Calculated properties

Q: What does PBEsol+DMFT give for Ba4CuNiF12 (space group C2/m)?
A: The largest lasting moment of a d shell in the paramagnet is 1.917 μB and the largest instantaneous moment of a d shell is 1.937 μB.